r2SCAN predicts that tetragonal Y4NiB2C3 [No. 129] (no spin) has a formation energy of -0.5 eV per atom.
r2SCAN gives orthorhombic W2Re4B3 [No. 60] a density of 16.91 g/cm³, a cohesive energy of 7.20 eV/atom and a states at Fermi level of 0.503 per eV per atom.
HSE06 gives Ba4P2O [Cmce] a calculated band gap of 1.6 eV.
r²SCAN+rVV10 gives rhombohedral EuBi(BO3)2 [No. 148] a formation energy of -2.5 eV per atom.